First-principles data

We ran ωB97M-V/SMD//B3LYP-D4 on Si–N bond cleavage in SiF<sub>3</sub>-N(CH<sub>3</sub>)<sub>2</sub> (a cluster model of SiCN) by H<sub>3</sub>PO<sub>4</sub> in aqueous solution (explicit solvation by 3 further H2O, 1 mol dm⁻³ etchant, by an associative mechanism) (remark: this method missed its lab check; in ωB97M-V/SMD it lies below a neighboring minimum, so is no barrier from that side) and found that its relative Gibbs energy of the third transition state (hydrogen transfer, 25 °C, separated reactants = 0) is -64.5 kJ mol⁻¹. We ran HSE on a Sc<sub>Si</sub> center in 3C-carborundum (3C polytype, charge 0, spin 1/2, about C3v symmetry, nucleus: Si with 4 C at 1.88 to 1.89 Å, 3.57 Å from the atom with the most spin, mean of 3 alike) (remark: the isotropic part lacks core polarization) and found that its Fermi-contact hyperfine coupling a for silicon-29 is 0.91 MHz and its b(²⁹Si) (A∥ = a + 2b) is -0.21 MHz.